1. Th2BiON (#67), pair: N O: PET-MAD, in a cluster expansion on structures that the potential relaxed and DFT didn't critical temperature for disordering predicted by a machine-learned interatomic potential's cluster expansion 219 K, T for full site disorder (MLIP-based CE) 227 K, antisite concentration at 1000 K from a cluster expansion fitted to a machine-learned potential 50 %, ordering energy from an MLIP-based cluster expansion 9 meV per atom
2. Ti2Zr3Sb3S (#193), pair: Ti Zr: PET-MAD, in a cluster expansion on structures that the potential relaxed and DFT didn't critical temperature for disordering predicted by a machine-learned interatomic potential's cluster expansion 518 K, antisite concentration at 1000 K from a cluster expansion fitted to a machine-learned potential 35 %, ordering energy from an MLIP-based cluster expansion 20 meV per atom